DFT results

With DFT (PBEsol), we obtain for Mg<sub>4</sub>SnSb in P4/mmm a heat of formation of -0.21 eV atom⁻¹. With rSCAN, we obtain for Sn<sub>7</sub>Se<sub>2</sub>Te<sub>5</sub> in C2/m (+1.5% shear, axes [100] and [010]) a calculated electronic band gap of 0.00 eV. Calculations on CuAg in Pmmn with r2SCAN meta-GGA (remark: without LO-TO splitting) yield a maximum zone-center phonon frequency (no LO-TO splitting) of 203 cm^-1. Calculations on Ge5C in P21 with PET-MAD-S 1.6 (machine-learned potential) yield a cell volume per atom of 17.3 Å3/atom.